First-principles data

Crystal  System  Method  Remark  Formation energy relative to CH4(g), H2O(g) and H2(g) [eV]
CHCC(O)O adsorbed on the Ir(100) surface  -  r²SCAN+rVV10//rev-vdW-DF2  the same calculation in rev-vdW-DF2 missed its lab check  3.94
HCO on Ru(0001) with 2.0 preadsorbed CH2CHCHCH2 per nm²  1.02 nm² cell  r²SCAN+rVV10//rev-vdW-DF2  the same calculation in rev-vdW-DF2 missed its lab check on clean surfaces; an adsorbed state may be short-lived  1.22